{"formula": "dimorphite (As4S3)", "case": "(001) surface plane", "xc": "r2SCAN+D4", "E_surf [J/m²]": 0.17}